{"compound": "Na₃SbS₄", "space_group": "C2, No. 5", "system": "(001) face", "method": "LDA", "remark": "perhaps lowered by a distortion", "E_surf [J/m²]": 0.40}
{"compound": "Bi₈PdO₈Br₁₂", "space_group": "C2/m, No. 12", "system": "(112̄) face", "method": "r²SCAN+rVV10", "remark": "perhaps lowered by a distortion", "E_surf [J/m²]": 0.42}
{"compound": "Mg15PdHf16N32", "space_group": "I-4m2", "system": "(105) surface", "method": "r²SCAN", "E_surf [J/m²]": 1.69}
{"compound": "TaMo₇Ge₄Si₁₂", "space_group": "I4/mmm, No. 139", "system": "(101) face", "method": "r²SCAN", "E_surf [J/m²]": 2.10}
{"compound": "Sc₂RuGa", "space_group": "Fm3̄m, No. 225", "system": "(110) face", "method": "r²SCAN", "E_surf [J/m²]": 1.54}
{"compound": "Ag₂₀Bi₃TcOF₃₁", "space_group": "Cm, No. 8", "system": "(221̄) face", "method": "r²SCAN", "E_surf [J/m²]": 0.35}
{"compound": "Ga₂Ge₂O₇", "space_group": "C2/c, No. 15", "system": "(110) face", "method": "r²SCAN", "E_surf [J/m²]": 1.11}
{"compound": "Bi₃Se₂S₂", "space_group": "C2/m, No. 12", "system": "(401̄) face", "method": "r²SCAN+rVV10", "E_surf [J/m²]": 0.27}
{"compound": "Ti₄Os₅Ge", "space_group": "C2/m, No. 12", "system": "(201̄) face", "method": "r²SCAN", "E_surf [J/m²]": 3.08}
{"compound": "Ru2VGa", "space_group": "Fm-3m", "system": "(110) surface", "method": "r²SCAN+rVV10", "E_surf [J/m²]": 2.98}
{"compound": "Nb₇Pd₄Pt₁₂Au₄", "space_group": "C2/m, No. 12", "system": "(001) face", "method": "r²SCAN", "E_surf [J/m²]": 1.75}
{"compound": "Ac₂GaAlO₆", "space_group": "P4/mmm, No. 123", "system": "(001) face", "method": "r²SCAN", "E_surf [J/m²]": 1.73}
{"compound": "Ag₂TiTe₃", "space_group": "C2/m, No. 12", "system": "(021) face", "method": "r²SCAN+rVV10", "remark": "perhaps lowered by a distortion", "E_surf [J/m²]": 0.24}
{"compound": "Re₇MnB₁₆", "space_group": "P6̄m2, No. 187", "system": "(101̄0) face, treated as non-magnetic", "method": "r²SCAN", "E_surf [J/m²]": 3.28}
{"compound": "Ba3La4O9", "space_group": "R3", "system": "(02-27) surface", "method": "r²SCAN", "E_surf [J/m²]": 0.73}
{"compound": "BaIrAs₂", "space_group": "Cmcm, No. 63", "system": "(111) face", "method": "r²SCAN", "E_surf [J/m²]": 0.67}